Crystal, Symmetry, Case, Functional, Result, measured
tetragonal Li2SrGeO4, "I-42m, tetragonal", -, r²SCAN, energy of formation -2.43 eV per atom, -
hexagonal Rb2S2, "P-62m, hexagonal", -, r2SCAN+rVV10, bulk modulus 20 GPa, -
orthorhombic ordered Cd0.2Zn0.8O, "Cmc21, orthorhombic", (510) face, r²SCAN, surface energy 1.06 J/m², -
monoclinic Ag2Al2TeSe3, "C2, monoclinic", -, r²SCAN, calculated Kane energy of the transition across the least direct gap 2.71 eV, -
cubic ordered VW0.5Mo0.5, "F-43m, cubic", -, r²SCAN, density 10.95 g/cm³; energy above competing phases 18 meV/atom; cohesive energy 5.83 eV/atom; states at Fermi level 0.89 per eV per atom, -
InNb3N4, Pm-3m, -, r²SCAN, shear modulus 68 GPa; Young's modulus 188 GPa, -
GaAlCl4, P21/c, -, "a calculation of effective masses (r2SCAN on HSE06's structure, without spin-orbit coupling)", holes' distance to the next band at their edge 0.11 eV, -
Cd3BeSe4, I-42m, -, r²SCAN, "share of the positive part of the expansion at 300 K that modes with a negative Grüneisen parameter cancel, by r2SCAN 22 %; mean linear thermal expansion at 300 K in the full quasi-harmonic approximation by r2SCAN 6.9 10⁻⁶/K; mismatch between 17 × 10⁻⁶/K and the mean linear thermal expansion at 300 K by r2SCAN 10.3 10⁻⁶/K", -
tetragonal Tl2MgSnTe4, "I-42m, tetragonal", -, Boltzmann equation in r2SCAN+rVV10, "share of the lattice thermal conductivity that is tunnelling between modes at 300 K by the Boltzmann equation in r2SCAN 19.11 %; ratio of the best direction's lattice thermal conductivity to the worst's at 300 K by the Boltzmann equation in r2SCAN 2.07; lattice thermal conductivity in its worst direction at 300 K by the Boltzmann equation in r2SCAN 0.28 W/(m K); mean width of the phonons, as a share of their frequency, at 300 K by the Boltzmann equation in r2SCAN 7.03 %; mean lattice thermal conductivity at 300 K by the Boltzmann equation in r2SCAN 0.37 W/(m K)", -
LiLaW2O8, P-1, -, r2SCANh, volume 13.3 Å³ per atom, -
tetragonal MgCrSi4O10, "P4/ncc, tetragonal", -, "Meep, on r2SCAN+U with the gap of HSE06", wire grid's extinction ratio at 193 nm 2.0 dB; wire grid's transmittance at 193 nm 84 %, -
hexagonal V5Ge3B, "P63/mcm, hexagonal", -, r²SCAN, density 7.01 g/cm³; energy above competing phases 9 meV/atom; cohesive energy 5.08 eV/atom; states at Fermi level 0.46 per eV per atom, -
YCoGa3Ge, I4mm, -, isotropic Eliashberg theory in r2SCAN, superconducting temperature by isotropic Eliashberg theory 0.0 K, -
rhombohedral Ca4PdO6, "R-3c, rhombohedral", -, perturbation theory (r2SCAN), "electronic permittivity, as AMSET was given it 4.7", -
BeAl2SiN4, Pc, temperature: 300, HSE, lattice thermal conductivity in HSE06 at 300 K in the best direction 127.99 W/(m K); mean lattice thermal conductivity with one isotope of each element at 300 K by the Boltzmann equation in HSE06 120.81 W/(m K); share of the heat-carrying phonons' scattering that is by four-phonon collisions at 300 K by the Boltzmann equation in HSE06 1.5 %; free path beyond which half of the heat is carried at 300 K by the Boltzmann equation in HSE06 249.0 nm; lattice thermal conductivity along a at 300 K by the Boltzmann equation in HSE06 127.31 W/(m K); lattice thermal conductivity along b at 300 K by the Boltzmann equation in HSE06 105.02 W/(m K), -
orthorhombic La4Ga6O15, "Ima2, orthorhombic", -, r²SCAN, density 5.94 g/cm³; energy above competing phases 12 meV/atom; cohesive energy 5.79 eV/atom, -
tetragonal Cu2MgSnTe4, "I-4, tetragonal", -, r2SCAN+rVV10, calculated band gap 0.20 eV, -
monoclinic SrBi4S7, "Cm, monoclinic", -, r2SCAN+rVV10, energy of formation -0.77 eV per atom, -
ferroelectric LiNbO3, -, -, HSE, calculated least direct gap 5.18 eV; density 4.66 g/cm³; energy above competing phases -27 meV/atom, "smallest direct gap 4.3 eV (single crystal, 298 K, direct transition), density 4700 kg/m³ (single crystal, trigonal 3m)"
tetragonal SrGa4, "I4/mmm, tetragonal", -, r²SCAN, energy of formation -0.48 eV per atom, -
ludwigite-type Ni2AlO2(BO3), -, (201) face, r2SCAN+U, ionization potential 5.54 eV, -
Ruddlesden-Popper Ba2ZrO4, -, -, ensemble Monte Carlo (on r2SCAN's valleys corrected by HSE06), electron mobility along the field by Monte Carlo at 600 K 17 cm²/(V s); mean energy of electrons at 100 kV/cm and 600 K 0.079 eV; mean velocity of electrons over their first 50 nm at 100 kV/cm and 600 K 0.17 10⁷ cm/s; drift velocity of electrons at 100 kV/cm and 600 K 0.17 10⁷ cm/s, -
L12 Ni3Pt, -, (110) face, r²SCAN, surface energy 2.26 J/m², -
β-PbO, -, -, rev-vdW-DF2, density 9.33 g/cm³; energy above competing phases -188 meV/atom, density 9.64 g/cm³ (massicot (orthorhombic))
monoclinic MgHg2Te3, "Cc, monoclinic", -, r²SCAN, lattice thermal conductivity along a at 300 K by the Boltzmann equation in r2SCAN 0.53 W/(m K); lattice thermal conductivity along b at 300 K by the Boltzmann equation in r2SCAN 0.51 W/(m K); lattice thermal conductivity along c at 300 K by the Boltzmann equation in r2SCAN 0.60 W/(m K); free path beyond which half of the heat is carried at 300 K by the Boltzmann equation in r2SCAN 43.5 nm; mean lattice thermal conductivity with one isotope of each element at 300 K by the Boltzmann equation in r2SCAN 0.54 W/(m K); share of the heat-carrying phonons' scattering that is by four-phonon collisions at 300 K by the Boltzmann equation in r2SCAN 32.0 %, -
Pd3Ag5, Cmmm, -, "r2SCAN+rVV10, from the optical spectrum", plasma energy of the free electrons 6.74 eV, -
tetragonal MgFeGe, "P4/nmm, tetragonal", -, r²SCAN, energy of formation -0.17 eV per atom, -
orthorhombic Sc7Ni2Te2, "Imm2, orthorhombic", (031) face, r²SCAN, surface energy 1.04 J/m², -
monoclinic ordered ZnTe0.5S0.5, "Cm, monoclinic", -, r²SCAN, calculated band gap 1.62 eV, ZnTe0.5S0.5 (alloy): band gap 2.36 eV
stannite Ag2CdGeSe4, "I-42m, tetragonal", -, HSE, calculated least direct gap 0.88 eV; calculated band gap with spin-orbit coupling 0.78 eV, -
tetragonal ZnAl2GeN4, "I-42m, tetragonal", -, r²SCAN, calculated band gap 3.34 eV, -
ZnIn2SnP4, I-42m, -, r2SCAN+rVV10, density 4.67 g/cm³; energy above competing phases 7 meV/atom; cohesive energy 3.38 eV/atom, -